[PET-OMat-S (machine-learned potential)] TiCu8 (I4/mmm): polycrystalline shear modulus in the Voigt-Reuss-Hill approximation = 39.42 GPa, VRH-averaged elastic modulus E = 108.0 GPa, elastic stiffness coefficient c11 = 199.8 GPa, elastic stiffness coefficient c12 = 80.22 GPa, elastic stiffness coefficient c13 = 132.3 GPa, elastic stiffness coefficient c33 = 163.2 GPa
[r2SCAN] silver copper tin selenide (Ag2CuSnSe4) (I-4), (100) facet, 5.9 Å thick: average distance from each atom to its closest neighbor = 2.460 Å, z_max − z_min of the slab's atomic positions = 6.159 Å, smallest interatomic separation = 2.368 Å
[PBEsol] BaSeP2O8 (C2/m): computed Eg = 3.08 eV
[PBEsol] Y-Sc compound Y4Sc3 (I4/mmm), (101) facet, 3.4 Å thick: DOS within ~0.2 eV of EF = 3.432 states/eV per atom
[HSE06] In2Ga3AsSb4 (R3m), (11-20) facet, 8.8 Å thick: computed Eg = 1.30 eV
[r2SCAN+D3(BJ)] BeCu2SiSe4 (I-42m), As incorporated on the Se sublattice, dopant: As, 5%: total spin magnetic moment of the cell = 0.922 μ_B, maximum local spin moment = 0.135 μ_B
[PBEsol] Sc-Pt-Sn compound Sc5Pt4Sn (P4/mmm), (101) facet, 12.8 Å thick: E_surf = 1.70 J/m2
[r2SCAN] Ti-W compound TiW2 (I4/mmm), (100) facet, 11.0 Å thick: average distance from each atom to its closest neighbor = 2.643 Å, z_max − z_min of the slab's atomic positions = 9.601 Å, smallest interatomic separation = 2.500 Å